Calculated properties

Formula; Case; Theory; Remark; Result
clean β-Si3N4(0001) surface; etch step CF3I(g) → CF2 (on 1 N) + F (on 1 Si) + I (on 1 Si) (CF3I breaking its C-I bond), simulation box with 1.50 nm² in-plane area; r2SCAN+rVV10; "not checked against measurements; the surface is metastable, as it has a lower form"; "reaction barrier measured from the adsorbed initial state 1.47 eV; relative TS energy (separated reactants = 0) 0.24 eV; backward activation energy E_a,b 5.38 eV"
bare tetragonal SrTiO3(001), TiO2-ended; etch step SF4(g) → F (on 1 Ti) + SF3 (on 1 O and 1 Ti) (SF4 breaking its S-F bond), 1.21 nm² cell; r2SCAN+rVV10; "not checked against measurements; no saddle was found"; energy barrier from the start of the reaction path 0.00 eV
otherwise chlorine-covered, 2×1-reconstructed (001) surface of silicon; reaction AsH2C(CH3)3(g) → AsHC(CH3)3* + H* (dissociative adsorption) at the two atoms of one dimer (bare Si and bare Si), simulation box cross-sectional area: 2.36 nm2; RPBE//r2SCAN+rVV10; r2SCAN+rVV10 missed its lab check on barriers; "ΔE‡ relative to the adsorbed reactants 0.58 eV; relative energy of the TS (separated reactants = 0) -0.06 eV; barrier ΔE‡ to the back reaction 1.19 eV"
(101) face of α-cristobalite (SiO2) bearing 4.9 chlorine atoms per square nanometer; reaction HfCl4 → HfCl3* + Cl* (opening one of the surface's Si-O bonds), 1.63 nm² of surface per supercell; HSE06-D3(BJ)//r2SCAN+rVV10; r2SCAN+rVV10 missed its lab check on barriers; "energy barrier with respect to the adsorbed state 2.49 eV; E_TS − E(separated reactants) 2.00 eV"
ruthenium (0001) surface with a quarter monolayer of oxygen adsorbed at hcp sites in a (2×2) pattern; reaction WF6 → WF5* + F* (dissociative adsorption), slab model with a 1.01 nm² lateral cell; RPBE//r2SCAN+rVV10; "r2SCAN+rVV10 missed its lab check on barriers; the saddle covers only part of the step"; "activation barrier relative to an intermediate 0.28 eV; saddle-point energy relative to the separated reactants 0.37 eV; ΔE‡_rev 0.03 eV; maximum uphill energy along the reaction pathway, from any state to any later one 0.54 eV"
Al-adatom (2 × 2) structure of the clean AlN(0001) surface; "reaction SiH4(g) → SiH3* + H* (dissociative adsorption; SiH3 goes to the Al adatom and H to the Al rest atom) at an adatom and the nearest rest atom (bare Al and bare Al), simulation box cross-sectional area: 1.00 nm2"; r2SCAN+rVV10; "this method missed its lab check on barriers; other bonds change too"; "activation barrier (from an intermediate) 0.48 eV; relative energy of the TS (separated reactants = 0) -0.39 eV"
bare (100) face of TiN; "reaction [C4H9S]* + Mo(PhEt)2 → [C4H9S]Mo(PhEt)* + PhEt (Mo(PhEt)2 = bis(ethylbenzene)molybdenum) at a full inhibitor layer of butanethiol (bound by BuSH → C4H9S* + ½ H2; 5.6 per nm²), 1.78 nm² of surface per supercell"; r2SCAN+rVV10; "not checked against measurements; from a constrained structure, not a true saddle; its electronic state is in doubt; the reference layer relaxed to a lower form"; energy barrier with respect to the adsorbed state 6.02 eV
hydrogen-passivated silicon (001) 2×1 surface with one Sb neighbour in the top layer, at the nearest equivalent site not bonded to the reaction site; reaction H* + H* → H2(g) (recombinative desorption) at the two atoms of one dimer (Si-H and Si-H), no H on Sb, 2.36 nm² surface cell; r2SCAN+rVV10; this method missed its lab check on barriers; "forward reaction barrier, E_a,fwd 2.68 eV; reverse activation energy from the adsorbed products 0.51 eV"
otherwise H-covered Si(001)-2×1; "reaction SiHCl(g) → SiHCl* (addition to dangling bonds; the Si atom bridges the two sites) at the two atoms of one dimer (bare Ge and bare Ge), 2.36 nm² cell"; RPBE//r2SCAN+rVV10; "r2SCAN+rVV10 missed its lab check on barriers; a barrierless path may exist"; "activation energy with respect to the adsorbed reactant 0.16 eV; saddle-point energy relative to the separated reactants -1.02 eV"
Cl-covered Ge(110); "reaction GeH4(g) + Cl* → H* + GeH3Cl(g) (exchange with a surface group; the two bonds swap partners) at a surface Ge atom, 1.36 nm² cell"; rev-vdW-DF2//r2SCAN+rVV10; "not checked against measurements; includes the strain of a crowded layer"; "activation energy with respect to the adsorbed reactant 1.75 eV; saddle-point energy relative to the separated reactants 1.47 eV; reverse activation energy from the adsorbed products 0.75 eV"
ZrO2 with an amorphous structure; reaction Zr-O + H2 → Zr-H + H-O of one molecule with one Zr-O bond, at one 2.16 Å bond selected for low product energy, attacked Zr coordinated by 6 O, leaving O by 3 Zr, Zr–O–Zr angles of 101° and 102° to the breaking bond; rev-vdW-DF2 on r2SCAN+rVV10 geometries; "barely checked against measurements; a learned potential made the glass; other bonds change too; probably about 0.2 eV too low, to judge by coupled cluster on molecules; the search is unsure in glasses with a metal; the attacked bond doesn't fully break"; reaction barrier measured from the molecule's most stable state beside the bond 0.15 eV
Al(111) with 3.6 F per nm² on its terrace; etch step *AlF + *F → AlF2(g) (the Al is an adatom, and takes F from the terrace), 1.10 nm² cell; rev-vdW-DF2//r2SCAN+rVV10; "not checked against measurements; a lower path may exist; the saddle may be that of another motion"; "ΔE‡ 0.12 eV; reverse activation energy from the adsorbed products 0.64 eV"
a-HfO2 with a surface OH coverage of 6.7 per nm²; "reaction Hf(NEtMe)4 → HfC12H32N4(H)* (in which the surface's O-H bond parts, with what it took from the surface in brackets; Hf(NEtMe)4 = tetrakis(ethylmethylamido)hafnium) at a full inhibitor layer of aniline (bound by aniline + OH* → C6H6N* + H2O; 4.2 per nm²), 1.19 nm² of surface per supercell"; rev-vdW-DF2//r2SCAN+rVV10; "not checked against measurements; a surface atom is drawn up, over an unknown barrier; an unconfirmed saddle; crowded by its periodic images; one patch of a glass that a learned potential made"; energy barrier with respect to the adsorbed state 2.04 eV
fluorinated w-ZnO(10-10) (11.9 F/nm²); "ligand transfer F* + SiCl4 → Cl* + SiFCl3, which hands Cl to a top Zn atom (originally bonded to 4 F and 1 O; already with 1 Cl in place of as many F), periodic surface cell, 1.34 nm² in area"; ωB97M-V//r2SCAN+rVV10; "r2SCAN+rVV10 missed its lab check on barriers; the surface is metastable, as it has a lower form"; "reaction barrier with respect to the adsorbed reactant 0.55 eV; transition-state energy vs. reactants at infinite separation 0.01 eV; reverse activation energy from the adsorbed products 1.49 eV; largest cumulative energy rise from any state to a later one on the reaction and desorption pathway 0.55 eV"
Cu (111), bare; "reaction Ru(EtCp)2 → C14H17Ru* + H* (by C-H scission; Ru(EtCp)2 = bis(ethylcyclopentadienyl)ruthenium), 0.88 nm² of surface per supercell"; optB88-vdW//r2SCAN+rVV10; "r2SCAN+rVV10 missed its lab check on barriers; crowded by its periodic images"; "energy barrier with respect to the adsorbed state 1.33 eV; E_TS − E(separated reactants) 0.17 eV"
Mo (110), bare; reaction FC6H4NH2 → C6H5FN* + H* (by C-H scission), 1.12 nm² of surface per supercell; RPBE//r2SCAN+rVV10; r2SCAN+rVV10 missed its lab check on barriers; "energy barrier with respect to the adsorbed state 0.91 eV; E_TS − E(separated reactants) -0.16 eV"